{"formula": "BiYBa₂O₆", "sg": "R-3, rhombohedral", "xc": "r2SCAN", "ρ [g cm⁻³]": 7.00}